{"formula": "CoPtPd2", "sg": "Pmm2", "xc": "PBEsol", "magnetic moment [Bohr magnetons per atom]": 0.74}
{"formula": "NpCuPO", "sg": "P4/nmm", "case": "+0.8% axial strain in the [001] direction", "xc": "PBEsol", "magnetic moment [Bohr magnetons per atom]": 0.76}
{"formula": "U2Mn3Si", "sg": "P63/mmc", "xc": "LDA", "magnetic moment [Bohr magnetons per atom]": 0.00}
{"formula": "TaMnSe5", "sg": "P21/m", "case": "-0.75% uniaxial strain along [010]", "xc": "HSE12s", "remark": "not the ground state", "magnetic moment [Bohr magnetons per atom]": 0.53}
{"formula": "Ta3Co7RuAl", "sg": "P3m1", "xc": "HSEsol", "magnetic moment [Bohr magnetons per atom]": 1.19}
{"formula": "Mn8Co10NiPd", "sg": "I4/mmm", "case": "+1.2% (001) biaxial strain", "xc": "r2SCAN", "magnetic moment [Bohr magnetons per atom]": 1.89}
{"formula": "Ti2V2SSe7", "sg": "P3m1", "xc": "vdW-DF2", "magnetic moment [Bohr magnetons per atom]": 0.15}
{"formula": "Ba2CuSi2O7", "sg": "P-42_1m", "xc": "r2SCAN", "magnetic moment [Bohr magnetons per atom]": 0.08}